Calculated properties

| compound | symmetry | experiment | method | result |
|---|---|---|---|---|
| ZrRbCsF6 | #146 | - | DFT (r2SCAN) | density ρ 3.30 g/cm^3; formation energy ΔE_cp relative to the most competing phases 41 meV per atom; energy of cohesion 5.02 eV per atom |
| V2Cs6Br5F7 | #99 | - | r²SCAN+U | density ρ 4.51 g/cm^3; formation energy ΔE_cp relative to the most competing phases 38 meV per atom |
| Ac2GeI2 | #166 | - | r²SCAN+rVV10 | density ρ 6.29 g/cm^3; formation energy ΔE_cp relative to the most competing phases -19 meV per atom; energy of cohesion 4.39 eV per atom |
| Rb2HfO3 | Cmc21 | - | r²SCAN+rVV10 | density ρ 4.87 g/cm^3; energy of cohesion 5.45 eV per atom |
| AgBiTe2 | P63mc | AgBiTe2 (phase not stated): density 8.14 g/cm³ (X-ray density) | r²SCAN+rVV10 | density ρ 8.13 g/cm^3; formation energy ΔE_cp relative to the most competing phases 19 meV per atom; energy of cohesion 2.86 eV per atom |
| MnS2 | P-3m1 | MnS2 (pyrite type (C2), Pa-3): density 3.465 g/cm³ | r²SCAN+rVV10 | density ρ 3.60 g/cm^3; formation energy ΔE_cp relative to the most competing phases -58 meV per atom; energy of cohesion 4.00 eV per atom |
| V3AgS6 | #2 | - | DFT (r2SCAN) | density ρ 3.82 g/cm^3; formation energy ΔE_cp relative to the most competing phases 17 meV per atom; energy of cohesion 4.40 eV per atom; total density of states (TDOS) at E_F 0.08 per eV per atom |
| InBiLi2F6 | #20 | - | DFT (r2SCAN) | density ρ 5.17 g/cm^3; formation energy ΔE_cp relative to the most competing phases 146 meV per atom; energy of cohesion 3.92 eV per atom; total density of states (TDOS) at E_F 0.00 per eV per atom |